Computed values

Formula & Symmetry & System & Method & Remark & Result \\
\hline
Ge(110):H (1 H per top Ge) & - & etch step (*Ge)(*GeH)2Ge(OH) + HF(g) → (*GeH)2GeF(OH) + *GeH (HF breaking the Ge-Ge back bond), 1.36 nm² cell & transition-state theory on rev-vdW-DF2//r²SCAN+rVV10 & r2SCAN+rVV10 missed its lab check on barriers & log10 reaction rate (s⁻¹ per free site, from gas, 1 Torr, 25 °C) -17.0; log10 reaction rate (s⁻¹ per free site, from gas, 1 Torr, 250 °C) -8.3; log10 reaction rate (s⁻¹ per free site, from gas, 1 Torr, 600 °C) -3.6; log10 of the rate constant in s⁻¹ for passage from the adsorbed state through the TS at 25 °C -15.7; log10 of the rate constant in s⁻¹ for passage from the adsorbed state through the TS at 250 °C -3.6; log10 of the rate constant in s⁻¹ for passage from the adsorbed state through the TS at 600 °C 2.9 \\
elementary step *CH$_3$CCH$_2$ → *CH$_2$CCH$_2$ + *H on tetragonal-phase MoSi$_2$(110) with mixed Mo/Si termination & - & - & optB88-vdW//rev-vdW-DF2 & not checked against measurements & ΔE of reaction with adsorbates at infinite separation 0.00 eV \\
Ni$_2$Al$_3$ & P$\bar{3}$m1, #164 & Sc incorporated on the Ni sublattice & DFT-r2SCAN & - & Bader charge on Sc 1.24 e; magnetic moment on the Sc atom 0 μ_B; Ω$_{rel}$ 18.2 Å^3; d$_{min}$(Sc-Al) 2.61 angstrom; d$_{min}$(Sc-Ni) 2.68 angstrom \\
ZrSi$_2$ & Cmcm, #63 & F at an interstitial site, under 1 bar of F2, if no compound forms & r²SCAN+rVV10 on rescaled r²SCAN geometries & not checked against measurements; beyond the dilute limit, so only a formal value & log₁₀ solubility of F (F/host atomic ratio) at 100 °C 8.2; log₁₀ solubility of F (F/host atomic ratio) at 400 °C 2.5; log₁₀ solubility of F (F/host atomic ratio) at 800 °C 0.0 \\
initially bare Ir(100), after adsorbing 6.8 Br per nm² & - & reaction 1/2 Br2(g) → Br(surface), 1.18 nm² cell & rev-vdW-DF2//r²SCAN+rVV10 & r2SCAN+rVV10 missed its lab check & coverage-averaged reaction energy, 0 → this coverage -1.95 eV; incremental reaction energy, averaged from 3.4 per nm² up to this coverage -1.89 eV \\
Ti & P6$_3$/mmc, #194 & Li hopping between interstitial positions & DFT-r2SCAN & not checked against measurements; a lower path may be missing & highest saddle-point energy along the Li diffusion path relative to bulk Li 2.98 eV \\
TaB2 & P6/mmm & C trapped at a vacancy of Ta & RPBE on rescaled r²SCAN geometries & not checked against measurements; the real crystal is probably full of vacancies, unlike this ideal one & base-10 logarithm of the number of vacancies per host atom needed to bind half of the carbon atoms at 100 °C -13.8; base-10 logarithm of the number of vacancies per host atom needed to bind half of the carbon atoms at 400 °C -8.2; base-10 logarithm of the number of vacancies per host atom needed to bind half of the carbon atoms at 800 °C -5.5 \\
bare tetragonal SrTiO3(001), SrO-ended & - & ordered monolayer of the alcohol C4H10O (R-OH → RO* + H*, R = butyl, H* on a surface anion), 3.3 molecules per nm², 1 per cell & rev-vdW-DF2 & not checked against measurements & energy of reaction per attached molecule starting from the unfunctionalised substrate and the gas (negative if downhill) -1.59 eV; grafting energy per unit area from the vapour onto the ungrafted surface (negative = favourable) -5.3 eV/nm² \\
(111) face of bare platinum & - & ordered monolayer of the sulfonic acid C8H18O3S (R-SO3H → RSO3* + ½ H2, R = octyl), 3.75 molecules per nm², 1 per cell & optB88-vdW on rev-vdW-DF2 geometries & not checked against measurements; noisy by about 0.05 eV & Φ$_{bare}$ 6.00 eV \\
dried non-crystalline SiO$_2$ with strained, surface-exposed Si and free OH at an areal density of 1.4 nm⁻² & - & Hf atom (bonded to 10 C and 2 Cl, and to O of the surface) of intact adsorbed HfCp2Cl2, coverage 0.69 per nm² & r²SCAN on r²SCAN+rVV10 geometries & one small patch, and a learned potential made the glass; the surface is metastable, as it has a lower form & ground-state q$_{Bader}$(Hf) 2.24 e; Hf Bader charge (core-hole state, incl. hole charge) 2.12 e; adsorbate Bader electron gain in the core-hole state (overstates charge transfer) 0.19 \\
breaking of the Si-O bond by H2O attack on Si(CH$_3$)$_2$(OH)-OH (a molecular model of low-k organosilicate) in aqueous media & - & 3 further explicit waters, in pure water, an alternative to the lowest path found, direct path with no adduct & LC-ωPBE-D3(BJ)/SMD//B3LYP-D4 & this method missed its lab check & overall free-energy barrier ΔG‡ (25 °C, largest climb from the reactants or any earlier minimum) 142.2 kJ mol⁻¹ \\
a shorted capacitor of polar (Pca21) HfO2 (001) between Ti-ended TiN(111) electrodes & - & 8 cation planes thick, rock-salt TiN strained to fit the film, abrupt single-domain model, polarization counted from cubic fluorite, with 1/2 O removed for each outermost cation at its top interface, at the top electrode & LDA on r²SCAN+rVV10 geometries & the same calculation in r2SCAN+rVV10 missed its lab check; electrons in the film probably pin an interface's barrier; includes any change in the interface's bonding & Δφ$_{Bn}$ on switching P from pointing toward the electrode to pointing away from it 0.62 eV \\